DFT results

Crystal & Case & Method & Remark & Result \\
\hline
interstitial C defect in the near-interface region of a SiO$_{2}$/4H-SiC(1$\bar{1}$00) stack & in a-SiO$_{2}$, 1.0 Å from interface 2, bonded to 1 C + 3 Si for q = +2 and 1 C + 2 Si for q = -2 & HSE & one site in one model; one charge is only metastable; includes a wider rearrangement of the stack; the defect moves or rebonds away from this site; not converged with the cell's size; this method missed its lab check; includes rebonding & vertical level above valence band of 4H-SiC (charge -1 to 0) 1.93 eV; relaxation energy after the vertical transition (charge -1 to 0) 2.04 eV; mass-weighted displacement ΔQ between the charge states (0/-1) 12.4 amu^½ Å \\
Si$_{3}$H$_{8}$* scission to SiH$_{3}$SiHSiH$_{3}$* + H* on Si-terminated IrSi (011) (axis convention b < a < c) precovered by 8.9 Cl nm⁻² & A = 1.57 nm² & harmonic transition-state theory on RPBE//rev-vdW-DF2 & the layer rearranges into a higher form than its reference, and a lower one may exist & log10 of the backward rate constant in s⁻¹ (300 °C, per site at unit coverages) 3.5 \\